DFT results

[PBEsol ΔSCF on r2SCAN+rVV10 geometries] β-Si3N4(0001) with 6.0 NH2 and 6.0 NH per nm², surface N atom (bonded to H and Si, and to Si of the adsorbate; accepting an H bond from N, donating an H bond to N; level with the adsorbate-free surface's top heavy atom) beside the adsorbed product of the step N-SiH(NMe2)2* + NH3 → N-SiH(NH2)(NMe2)* + HNMe2 (earlier: SiH(NMe2)3 binds at N-H and loses NMe2 as HNMe2), coverage 0.67 per nm² (remark: its lab check passed, but had no case like this; the product may have lower forms): E_B(N 1s) (adsorbate-free surface E_vac = 0, calibrated to one experimental line) = 401.23 eV, binding energy offset of the nitrogen 1s photoemission peak from the substrate's own peak = 0.68 eV
[r2SCAN ΔSCF on r2SCAN+rVV10 geometries] α-cristobalite SiO2(101) slab with single (Q3) silanols at a coverage of 4.9 nm⁻², N atom (in C7H12HfN; bonded to 2 C and Hf; accepting an H bond from O) of the adsorbed product of the step O-Hf(C5H5)(NMe2)2* + H2 → O-HfH(C5H5)(NMe2)* + HNMe2 (earlier: HfCp(NMe2)3 binds at O-H and loses NMe2 as HNMe2), coverage 0.61 per nm² (remark: its lab check passed, but had no case like this; the product may have lower forms): E_B(N 1s) (adsorbate-free surface E_vac = 0, calibrated to one experimental line) = 403.74 eV